Computed values

HISS+SOC run on LaThN2I (space group P21/m), at 1 GPa finished: atomic volume = 25.4 Å^3/atom